Simulation summary

Within r2SCAN meta-GGA, La<sub>3</sub>NbO<sub>7</sub> [Cmcm, orthorhombic] (+2.4% uniaxial strain along [100], other dimensions held) is found to have a calculated lowest direct bandgap of 3.489 eV.